germanium, As–vacancy pair (V_Ge–As_Ge), at the measured lattice, charge -2, spin 1/2, about Cs symmetry, nucleus: Ge with 4 Ge at 2.46 to 2.53 Å, 2.53 Å from the atom with the most spin, mean of 2 alike by r²SCAN on HSE06 geometries (remark: probably depends on the cell's size; sensitive to the k-mesh; the isotropic part lacks core polarization) -> isotropic ⁷³Ge hyperfine coupling a -26.0 MHz, axial ⁷³Ge hyperfine coupling b (A∥ = a + 2b) -3.32 MHz